1. HgGeS in P3m1, no. 156, (0001) in-plane biaxial strain of +2.4%: optB86b-vdW volume 26 Å³/atom
2. AlB4P3As2 in R3m, no. 160: GFN1-xTB (tight binding) volume 14 Å³/atom
3. GeSi2 in I4_1/amd, no. 141: Tersoff (force field) volume 21 Å³/atom
4. IrPtGe2 in Pmc2_1, no. 26: SevenNet-l3i5 (machine-learned potential) volume 16 Å³/atom
5. Cd2Ca3Se4Te in Cm, no. 8: SevenNet-l3i5 (machine-learned potential) volume 27 Å³/atom
6. Mg2Ca2AsS2Cl in Imm2, no. 44: PET-MAD-S 1.6 (machine-learned potential) volume 22 Å³/atom
7. SnHgAgCuSe2Te2 in C2, no. 5, (010) in-plane biaxial strain of -0.8%: HSE volume 29 Å³/atom
8. ZnPb2S3 in Immm: GGA-PBEsol volume 22 Å³/atom
9. La2Sr2O2S3 in C2/m, no. 12: MACE-MPA-0 (machine-learned potential) volume 25 Å³/atom
10. Cu2MgSiSeTe3 in Cm, no. 8, (001) in-plane biaxial strain of +2.25%: GGA-PBEsol volume 26 Å³/atom
11. PtBaSi3 in I4mm, no. 107: GGA-PBEsol volume 19 Å³/atom
12. Cs3Rb2CuSb2 in R-3m: PET-OMAD-S (machine-learned potential) volume 40 Å³/atom